DFT results

| Formula | Symmetry | System | Functional | Result |
|---|---|---|---|---|
| CoPtRu5Ta5 | #44 | +6.75% shear strain between [010] and [001] | PBEsol | electronic DOS in a window of about ±0.4 eV centered on the Fermi energy 0.758 states/eV per atom; strain energy 22.81 meV per atom; τ_shear 7.399 GPa |
| Pd3Pt3Si8 | #10 | - | r²SCAN | electronic DOS in a window of about ±0.4 eV centered on the Fermi energy 0.314 states/eV per atom |